| Compound | Functional | Work of interfacial separation [J m⁻²] | Shortest interfacial contact distance [Å] | Φ(film) − Φ(substrate) [eV] |
|---|---|---|---|---|
| monoclinic MoO2(100)/WSi2(001) interface | r2SCAN+rVV10 | 2.29 | 1.68 | -0.21 |
| MoSi2(001)/Al(100) interface | r2SCAN+rVV10 | 2.45 | 2.42 | 0.26 |